DFT results

## single Br atom on suspended graphene containing a Stone–Wales defect
HSE06-D3(BJ) on r2SCAN+rVV10 geometries results
remark: r2SCAN+rVV10 missed the one such barrier measured; bonds of the sheet break open; the atom probably desorbs more easily than it passes; partly strain, at r2SCAN+rVV10's lattice constant
Ea for sheet penetration from the landing site: 7.50 eV

## the reaction N2O* → NO* + N* on Ir(111) precovered with 1.9 (EtCp) per nm², 1.61 nm² cell
r2SCAN+rVV10//rev-vdW-DF2 results
remark: the same calculation in rev-vdW-DF2 missed its lab check on clean surfaces' barriers; the clean surface's cell may differ in width
ΔEa,app (covered − clean), with gas-phase reference states: 0.04 eV

## Ta on Hf's site beside a vacancy of S in free-standing monolayer 1T-HfS2
dielectric-dependent range-separated hybrid r2SCAN results
remark: a further charge may be stable
equilibrium charge state at midgap: 2 e
highest stable charge state: 2 e
most negative stable charge state: -1 e

## HfZrO4 (space group Pc), N on O's site next to Ti on Hf's site, an ordered alloy, in its lowest form at each charge
DD-r2SCAN results
remark: not checked against measurements
lowest diagonal component of the elastic dipole tensor in its principal axes, for charge state +1 and a Fermi level at the valence band edge (positive if it swells the crystal): -6.2 eV
second-largest principal value of the elastic dipole tensor Pij at q = +1 with the Fermi level at the valence band edge (positive sign for expansion): -1.3 eV
largest elastic dipole eigenvalue at charge +1, Fermi energy at the valence-band maximum (positive if the lattice expands): 2.3 eV

## diamond cubic Si (space group Fd-3m), S on Si's site next to interstitial Ni, charge +2, atom: S with 1 Ni at 2.16 Å and 3 Si at 2.31 to 2.55 Å, part of the defect
PBEsol ΔSCF on r2SCAN geometries results
remark: such values missed their lab check, which had only other elements; one k-point can split like atoms by about 0.3 eV; less sure, as charge may have moved towards the hole
S 2p XPS chemical shift vs. S on the Si site (q = 0): 0.92 eV

## rutile TiO2 with 2 La for Ti and 1 O vacancy in 16 formula units, lowest arrangement found, stress-free, space group P1, the ideal rutile cell's axes a ≤ b
LDA results
remark: not checked against measurements; the rutile cell is partly reconstructed; the rutile cell can't hold a distortion that may lower it; the cell is polar, so this may be a frozen ferroelectric's response; undoped rutile TiO2 comes out much too soft; includes local shifts around the defects
P_ion (formal charges): 7.3 μC/cm²

## V_O in a-In-Ga-Sn-O (In:Ga:Sn = 1:1:1)
r2SCAN results
remark: a learned potential made the glass; probably too shallow; leaves out levels buried in the valence band; some of its traps are shallow in r2SCAN, and may ionise in a larger cell
site-to-site spread (SD) of the occupied defect Kohn-Sham eigenvalue, charge state 0: 0.29 eV

## reaction Ni(iPr-dad)2(g) + Al(CH3)3(g) + 3/2 H2(g) → NiAl(s) + 2 iPr-dad(g) + 3 CH4(g), iPr-dad: 1,4-diisopropyl-1,4-diazabutadiene
rev-vdW-DF2 results
remark: this method missed its lab check, putting depositions too far uphill
electronic contribution to the reaction energy: -2.49 eV
Gibbs free energy of reaction at 200 °C and 1 bar partial pressure of each gas: -3.39 eV
Gibbs free energy of reaction at 300 °C and 1 bar partial pressure of each gas: -3.61 eV
Gibbs free energy of reaction at 400 °C and 1 bar partial pressure of each gas: -3.82 eV

## H₃O⁺-assisted hydrolysis of Si(OH)₂F–OSi(OH)₃ (a cluster mimicking SiO₂) at the Si–O bond in water, with 1 more explicit water and 1 M etchant, adduct-forming associative path
ωB97M-V/SMD//B3LYP-D4 results
remark: this method missed its lab check; with so few waters the barrier may be far off
gas-phase electronic energy component of the Gibbs free energy of activation at 25 °C: -33.0 kJ/mol
continuum solvation contribution to the Gibbs energy of activation at 25 °C: 55.1 kJ/mol
zero-point component ΔE_ZPE of the Gibbs activation energy at 25 °C: 13.9 kJ/mol
thermal enthalpy part of the Gibbs energy barrier at 25 °C: -5.7 kJ/mol
−TΔS contribution to ΔG‡ at 25 °C: 58.5 kJ/mol

## solid Fe(C9H11O)(C5H5) (C9H11O has SMILES CCCC([O-])=C1C=CC=C1), molecular solid, SG P212121, 4 f.u./primitive cell
rev-vdW-DF2 results
average iron–carbon bond length: 2.036 angstrom
shortest C···H contact between neighbouring molecules: 2.64 angstrom
shortest O···H contact between neighbouring molecules: 2.44 angstrom
shortest intermolecular H···H distance: 2.23 angstrom
shortest Fe···C contact between neighbouring molecules: 4.17 angstrom

## the aqueous cleavage of the Si-H bond of Si(SiH3)2(OH)-H (a cluster model of silicon) by HF with H3O⁺, 3 further explicit waters, etchant at 1 mol/L, its parts already together, associative path
LC-ωPBE-D3(BJ)/SMD//B3LYP-D4 results
remark: this method missed its lab check
ΔG of the reactant complex vs. separated reactants (25 °C): 26.6 kJ/mol
relative Gibbs free energy of TS1 (Si-F bond forming and 2 H transfers, 25 °C, separated reactants set to zero): 40.0 kJ/mol
Gibbs energy of the addition intermediate at 25 °C measured from the isolated reactants: 18.4 kJ/mol
ΔG‡ of TS2 measured from the separated reactants at 25 °C (Si–H scission and 2 H transfers): 71.1 kJ/mol
product-complex free energy at 25 °C, referenced to the free reactants: -60.7 kJ/mol

## bixbyite In₂O₃, N–vacancy defect pair (N_O–V_In), charge 0, spin 1, on the In site with 6 O at a mean 2.19 Å, about C1 symmetry, nucleus: O with 4 In at 2.17 to 2.22 Å, 2.91 Å from the atom with the most spin
PBEsol on HSE06 geometries results
¹⁷O Fermi contact term: -9.63 MHz
¹⁷O anisotropic HFCC A_aniso (A∥ = A_iso + 2A_aniso): -1.63 MHz
site spin magnetisation (Voronoi-cell integration): 0.036 electrons

## GaP (F-43m) with S on 6.25% of the P sites (1.5×10²¹ cm⁻³), periodic array of neutral dopants, at the undoped r2SCAN lattice, no spin-orbit coupling
LAK on r2SCAN geometries results
remark: not checked against measurements; the sampled k-points may miss some valleys
Fermi level position above the CBM: 0.285 eV

## one Cd atom on free-standing monolayer 1H-MoSe2 with two neighbouring empty Se columns
RPBE on r2SCAN+rVV10 geometries results
remark: the same calculation in r2SCAN+rVV10 missed its lab check
E_bind at the most favourable binding site, free-atom reference, positive when bound: 0.07 eV
transition-state energy for penetration relative to the free atom: 0.13 eV
ΔE_min (ref. adatom on pristine sheet): -0.23 eV
transition-state energy for passing through the sheet, relative to an adatom on the pristine sheet: -0.03 eV

## the reaction SiH3N(CH3)2* → N(CH3)2* + SiH3* on Si-terminated Mo3Si(110) precovered with 17.7 Mo per nm², 1.35 nm² cell
RPBE//rev-vdW-DF2 results
remark: it may split as it lands; further bonds break past the saddle
energy barrier for the surface reaction from the adsorbed initial state: 0.11 eV

## hydroxylated α-cristobalite SiO₂(101) (single silanols, 4.9 OH/nm²), O atom (in C9H17N2O3Ti; bonded to O and C; accepting an H bond from O) of the adsorbed product of the step O-Ti(C5H5)(NMe2)2* + O3 → O-Ti(NMe2)2(C5H5O3)* (earlier: TiCp(NMe2)3 binds at O-H and loses NMe2 as HNMe2), adsorbed at an areal density of 0.61/nm²
r2SCAN ΔSCF on r2SCAN+rVV10 geometries results
remark: not checked against measurements; the product may have lower forms
initial-state term of ΔEB(O 1s) relative to O bonded to O in gaseous O₃: -0.32 eV

## argutite (GeO₂), Tc dopant on a Ge site, charge +2, spin 1/2, about D2h symmetry, nucleus: Ge with 6 O at 1.85 to 1.99 Å, 3.5 Å from the atom with the most spin, mean of 4 alike
DD-PBE0 on HSE06 geometries results
site spin magnetisation (Voronoi-cell integration): 0.004 electrons

## wurtzite GaN (space group P6₃mc, #186), As–B defect pair (As_N–B_Ga), charge 0, Cs symmetry, local vibrational mode: the highest of 5
PBEsol at r2SCAN's lattice results
harmonic frequency ω: 820 1/cm

## (La, Li) co-doped CaTiO₃ perovskite (1 La and 1 Li on Ca sites per 8 f.u.), lowest-energy configuration found, zero stress, space group Pm, pseudocubic axes a ≤ b ≤ c, single-domain response at 0 K and constant strain
PBEsol results
remark: the same calculation in r2SCAN+rVV10 missed its lab check; the perovskite cell's tilts and polarity may come from its cation order; the cell is polar, so this may be a frozen ferroelectric's response; r2SCAN+rVV10 overestimates undoped CaTiO3's permittivity
orientationally averaged static dielectric constant: 126
static dielectric constant along a: 160
static dielectric constant along b: 167
total (ionic + electronic) dielectric constant in the c direction: 51.3

## P on Si's site with added H near the interface of Si2N2O on Si(001), 3.5 Å into the Si from interface 1
HSE06 results
remark: one site in one model; includes a wider rearrangement of the stack; not checked against measurements
Eb(H) at constant q = 0 (vs. free H atom, Eb > 0 means bound): 3.34 eV

## monoclinic (P21/c) Hf0.25Zr0.75O2 with Ti on 3.12% of the cation sites, stress-free, one quasi-random Zr24Hf7TiO64 cell
HSE06 results
remark: not checked against measurements
shortest cell edge in the pseudocubic setting: 5.135 angstrom
intermediate pseudo-cubic cell parameter: 5.181 angstrom
longest cell edge in the pseudocubic setting: 5.314 angstrom

## Mo₂C (space group Pbcn, #60), Liᵢ diffusion, lattice constants a < c < b
r2SCAN results
remark: not checked against measurements
barrier to long-range 3D migration: 1.47 eV
solution energy at the highest saddle point, relative to bulk Li: 4.41 eV

## non-crystalline In–Ga–Zn oxide with [In]:[Ga]:[Zn] = 3:2:1, H atom (neighbours In at 1.76 Å (which has 4 O), Zn at 2.08 Å (4 O); nearest O at 2.53 and 2.71 Å) at interstitial H (charge -1; as H on metal; nearest metals In at 1.8 Å, Zn at 2.1 Å, Ga at 2.7 Å, Zn at 3.1 Å and Ga at 3.5 Å)
HSE06 on r2SCAN geometries results
remark: such values missed their lab check, which had only other elements; a learned potential made the glass; usually not the lowest form at this charge
nuclear quadrupole coupling constant C_Q of ²H: 0.060 MHz
η (EFG): 0.16

## TiB₂ (space group P6/mmm, #191), In diffusing by the vacancy mechanism, substitutional on the Ti site, paired with a Ti vacancy, chemical potentials limited by the elemental phases or spontaneous vacancy formation, competing compounds neglected
r2SCAN results
remark: this method missed its lab check; may not be converged with the cell's size; diffusion in real samples may be far faster
Ea for diffusion, equilibrium cv, Ti-rich: 10.66 eV
Ea for diffusion, equilibrium cv, B-rich: 7.29 eV

## surface decomposition of CH₃NH₂* to CH₂NH₂* + H* on the Al termination of Ni₂Al₃(101̄1)
r2SCAN+rVV10//rev-vdW-DF2 results
remark: not checked against measurements
reaction energy E_rxn, non-interacting separate adsorbates: -0.52 eV

## ZnSe (F-43m) with N on 1.56% of the Se sites (3.4×10²⁰ cm⁻³), periodic array of neutral dopants, at the undoped r2SCAN lattice, no spin-orbit coupling
TASK on r2SCAN geometries results
remark: the same calculation in HSE06 missed its lab check
Burstein–Moss shift of the undoped host at the same hole concentration in the rigid-band approximation: 0.172 eV
m_opt (pristine host, rigid-band model, equal hole density): 0.680 m₀
unscreened intraband plasma energy ħω_p of the dopant-free host with the Fermi level rigidly shifted to the same hole density: 0.834 eV

## dissociation of adsorbed C2 into 2 C adatoms on Si/Ti-terminated Ti₅Si₃(0001)
optB88-vdW//rev-vdW-DF2 results
remark: not checked against measurements; the program warned about an electronic state; an adsorbed atom has sunk below the surface
reaction energy E_rxn, non-interacting separate adsorbates: -3.68 eV

## (2×1)-reconstructed Si₀.₅Ge₀.₅(100) surface with each dimer atom terminated by one fluorine atom, etch step (*Si)SiF3 + *Ge-F → *Si-*Ge + SiF4(g), where the two that stay were already bonded before the step (SiF4 leaving, with a neighbour's F; once the site has reacted with 2 F2), initial-state bond distances at the Si site: 1.56, 1.58 and 1.60 Å to F, 2.33 Å to another Si, with the 2.33 Å bond breaking, surface cell of 1.22 nm²
transition-state theory on HSE06-D3(BJ)//r2SCAN+rVV10 with a ωB97M-V cluster correction results
remark: r2SCAN+rVV10 missed its lab check on barriers; one random arrangement of the alloy
decadic logarithm of the rate coefficient in s⁻¹ for passage over the barrier at 25 °C: -2.7
decadic logarithm of the rate coefficient in s⁻¹ for passage over the barrier at 250 °C: 3.9
decadic logarithm of the rate coefficient in s⁻¹ for passage over the barrier at 600 °C: 7.4

## bare (101) surface of anatase TiO₂, reaction AlMe3 → AlMe2* + Me* (dissociative adsorption), 1.16 nm² supercell
rev-vdW-DF2//r2SCAN+rVV10 results
remark: r2SCAN+rVV10 missed its lab check on barriers
intrinsic activation energy (adsorbed state to transition state): 0.34 eV
relative energy of the TS (separated reactants = 0): -1.08 eV
reverse barrier: 0.49 eV

## alpha-Al₂O₃, C–Si defect pair (C_O–Si_Al), charge +1, spin 1, about C1 symmetry, nucleus: Si with 5 O at 1.78 to 1.92 Å and 1 C at 1.83 Å, part of the defect, 1.83 Å from the atom with the most spin
DD-PBE0 on HSE06 geometries results
site spin magnetisation (Voronoi-cell integration): 0.005 electrons

## β-Si₃N₄(0001) at 6.0 Si-H/nm² plus 6.0 NH/nm², etch step (*N)2(*NH)SiH + H2O(g) → (*N)2(*NH)Si(OH) + H2(g) (H2O replacing H), 1.50 nm² surface cell
rev-vdW-DF2//r2SCAN+rVV10 results
remark: not checked against measurements
pre-reaction adsorption energy (negative = favorable): -0.37 eV
overall reaction energy (isolated reactants to isolated products): -1.00 eV
energy of the separated products relative to the separated reactants for the best site found: -1.12 eV
ΔE_rxn from isolated reactants to adsorbed products (before desorption): -1.06 eV
E_des of the gaseous product: 0.06 eV

## aqueous SiH(GeH₃)₂-OH + HF + H₃O⁺ reaction (Si–O cleavage, SiGe cluster model), 1 M pre-complexed etchant, +3 explicit H2O, associative route
ωB97M-V/SMD//B3LYP-D4 results
remark: this method missed its lab check
gas-phase electronic energy component of the Gibbs free energy of activation at 25 °C: -40.8 kJ/mol
continuum solvation contribution to the Gibbs energy of activation at 25 °C: 30.2 kJ/mol
zero-point component ΔE_ZPE of the Gibbs activation energy at 25 °C: 3.0 kJ/mol
thermal enthalpy part of the Gibbs energy barrier at 25 °C: 2.0 kJ/mol
−TΔS contribution to ΔG‡ at 25 °C: 49.4 kJ/mol